Computed values

DFT-r2SCAN run on film of AlCd on amorphous Al2O3 (remark: a learned potential made the glass) finished: vacuum work function of the electrode cleaved from the insulator = 4.058 eV, W_sep (unrelaxed) = 1.132 J/m^2
DFT-r2SCAN run on film of Sr3Ti on amorphous HfO2 (remark: a learned potential made the glass) finished: vacuum work function of the electrode cleaved from the insulator = 2.685 eV
DFT-r2SCAN run on film of crystalline AlW on amorphous HfO2, interfacial oxygen 7 nm⁻² (remark: a learned potential made the glass) finished: vacuum work function of the electrode cleaved from the insulator = 4.597 eV, W_sep (unrelaxed) = 2.723 J/m^2
DFT-r2SCAN run on film of largely disordered Au3Zr on amorphous Al2O3 (remark: a learned potential made the glass) finished: vacuum work function of the electrode cleaved from the insulator = 3.858 eV, W_sep (unrelaxed) = 2.512 J/m^2
DFT-r2SCAN run on film of Ni3Cu on amorphous ZrO2 (remark: a learned potential made the glass) finished: vacuum work function of the electrode cleaved from the insulator = 4.335 eV, W_sep (unrelaxed) = 1.746 J/m^2
DFT-r2SCAN run on crystalline NbOs on amorphous HfO2 with 2 O/nm² between them (remark: a learned potential made the glass) finished: vacuum work function of the electrode cleaved from the insulator = 4.715 eV, W_sep (unrelaxed) = 3.571 J/m^2
DFT-r2SCAN run on BaCr on amorphous Al2O3 (remark: a learned potential made the glass) finished: vacuum work function of the electrode cleaved from the insulator = 2.303 eV, W_sep (unrelaxed) = 2.012 J/m^2
DFT-r2SCAN run on film of crystalline Ta3Ag on amorphous ZrO2 (remark: a learned potential made the glass) finished: vacuum work function of the electrode cleaved from the insulator = 4.385 eV, W_sep (unrelaxed) = 3.440 J/m^2